Calculated properties

We ran r2SCAN on Al2O3: the α-Al2O3(0001) surface with 1 F, 1 O and 1 H added, structure 7c530d and found that its energy relative to the initial configuration is -1.64 eV.